DFT results

crystal  system  theory  remark  result
amorphous In-Ga-Zn-O (In:Ga:Zn = 3:1:1)  Ga atom (bonded to 4 O and 1 H; to 6 O without the defect; 2.14 Å from the defect) at an O vacancy holding two H (charge 0; as two H on metals; the missing O was bonded to 1 In and 2 Ga; nearest metals Ga at 2.0 Å, Ga at 2.2 Å, In at 2.7 Å, In at 3.4 Å and In at 3.6 Å)  r2SCAN  such values missed their lab check; a learned potential made the glass  ⁷¹Ga quadrupole coupling C_Q (eQV_zz/h) 30.7 MHz; electric-field-gradient (EFG) asymmetry η 0.28
CO2* → CO* + O* over Ru(10-15) with a CO precoverage of 8.9 per nm²  supercell area of 1.35 nm²  RPBE//rev-vdW-DF2  not checked against measurements; the layer rearranges into a higher form than its reference, and a lower one may exist; the search may have missed a lower arrangement of the layer  ΔE_rxn (species adsorbed separately) -0.22 eV
[Ca(C6H5O7)(OH)(H2O)3]²⁻ dianion in the aqueous phase  distorted capped trigonal prismatic, singlet, ligand bound by 1 alcohol OH and 2 carboxyl O, protonated at coordinated alcohol O; ligand, in any protonation state: citrate  ωB97M-V/SMD//B3LYP-D4 with no outer waters  -  IAO charge on Ca 1.76 e; intrinsic atomic orbital charge on the citrate ligand -2.87 e; average intrinsic atomic orbital (IAO) charge per coordinated water molecule -0.05 e; IAO partial charge of the OH ligand -0.73 e; net atomic charge of the most positive H from IAO population analysis 0.428 e
Mo(110)/w-Al0.67Sc0.33N(0001)/Mo(110) capacitor in short circuit  8 cation planes thick, ordered alloy with zigzag chains of the rarer cation, bcc Mo strained to fit the film, abrupt single-domain model, with 1/3 N removed and 1/3 O added for each outermost cation at its top interface, polarized toward the top interface  r2SCAN+rVV10  not checked against measurements  Ez in the film (+z along the out-of-plane polarization) -0.9 MV/cm
V_S with NH added near the interface between amorphous HfO2 and monolayer WS2  interface 1, 1.5 Å deep in the monolayer WS2  HISS  one site in one model; shallow levels aren't counted; the passivant doesn't stay bonded at the defect; includes a wider rearrangement of the stack  q_stable at EF = EV(monolayer WS2) 1 e; stable defect charge at EC − EF = 0 in 1L WS2 0.00 e
β-Si3N4(0001) with surface densities of 6.0 nm⁻² for NH2 and 6.0 nm⁻² for NH  band of the twist of NH2 bonded to two Si (one mode per cell) at the reacting site after the step N-MoCl4* + NH3 → N-MoCl3(NH2)* + HCl (earlier: MoCl5 binds at N-H and loses Cl as HCl; one surface proton had also moved), 1.5 nm² surface cell  rev-vdW-DF2  not checked against measurements; the product may have lower forms  surface-normal component of the infrared intensity per cell 0.8 km/mol
oxygen vacancy near the a-HfO2/a-Al2O3 interface  d = 5.0 Å from interface 1 into a-Al2O3, local coordination 3 × Al  TASK  one site in one model; shallow levels aren't counted; includes a wider rearrangement of the stack; a lower state of another sort isn't counted; a lower structure may be missing  stable charge state at the a-HfO2 VBM 2 e; thermodynamically stable charge state for EF at the a-HfO2 CBM 0.00 e
amorphous In-Ga-Zn-O (In:Ga:Zn = 1:3:6)  O atom (bonded to 1 In and 3 Zn; 2.73 Å from the defect) at an O vacancy with one H 4.2 Å away (charge -1; as H on metal; the missing O was bonded to 1 Ga and 3 Zn; the metals nearest to the vacant site are Zn at 1.4 Å, Zn at 1.4 Å, Zn at 1.6 Å, Zn at 3.4 Å and Zn at 3.4 Å)  HSE06 on r2SCAN geometries  such values missed their lab check; a learned potential made the glass; metals trap two of the electrons, and in HSE06 such forms are almost never as stable as charge +1  ¹⁷O C_Q 2.41 MHz
complex of hydrogen with silicon-site gold close to where Si4O5N2 meets (001)-oriented Si  3.4 angstroms inside the silicon from interface 1  HISS  one site in one model; one charge is only metastable; not checked against measurements  defect level (-1/-2) above EV of silicon 1.53 eV
reaction MoO2(acac)2* → MoO2(acac)* + acac* on Mo(110) precovered with 14.3 Zn per nm²  1.75 nm² cell, acac: acetylacetonate  harmonic transition-state theory on r2SCAN+rVV10//rev-vdW-DF2  the same calculation in rev-vdW-DF2 missed its lab check on clean surfaces' barriers; DFT didn't follow the whole path; may be too fast, as any rise to the separated fragments isn't counted  log10 of the forward rate coefficient in s⁻¹ at 200 °C 2.5; log10 of the forward rate coefficient in s⁻¹ at 300 °C 4.4; log10 of the forward rate coefficient in s⁻¹ at 400 °C 5.8; log10 of the reactive uptake coefficient per gas-surface collision at T = 300 °C 0.0
the reaction Al(CH3)3* → Al(CH3)2* + CH3* on Al/Rh-terminated RhAl(110) precovered with 15.8 Rh per nm²  1.01 nm² cell  optB88-vdW//rev-vdW-DF2  this method puts whole depositions too far uphill; a bond is so stretched that an adsorbate may be little more than its pieces; an adsorbed state may be short-lived; it may split as it lands  ΔE_rxn (species adsorbed separately) 0.02 eV
Al substituting for Ni at the coincidence interface of Si-terminated NiSi2(111) with Ta-terminated WC-type TaN(0001)  one solute atom per 0.88 nm², matched at 7:12 surface cells, rotated by 10.9°, TaN strained by -1% and -1%  r2SCAN  this method missed its lab check; an idealized interface, with no sites tried inside the TaN; the host has moments that may be an artifact; the conductor would break within itself first  Rice-Wang embrittlement energy per solute atom, signed negative for embrittlers and positive for cohesion enhancers, solute ending up on the NiSi2 fracture surface 0.37 eV; W_sep(segregated) − W_sep(clean) per unit area, solute on the NiSi2 fracture surface 0.07 J m-2